Simulation summary

At the RPBE//rev-vdW-DF2 level, SiH4 adsorbed on Mo(110) precovered with 8.9 Cl per nm² (1.12 nm² cell) (remark: the same calculation in rev-vdW-DF2 missed its lab check on clean surfaces; an adsorbed state may be short-lived; it may split as it lands; it binds differently on the clean surface) shows a change in adsorption energy from the clean surface (positive if weaker) of 1.94 eV. According to optB88-vdW//rev-vdW-DF2, NH2 adsorbed on Ru(0001) precovered with 1.3 dmpd per nm² (1.59 nm² cell, dmpd: 2,4-dimethylpentadienyl) (remark: the same calculation in rev-vdW-DF2 missed its lab check on clean surfaces; the clean surface's cell may differ in width) has a change in adsorption energy from the clean surface (positive if weaker) of 0.13 eV.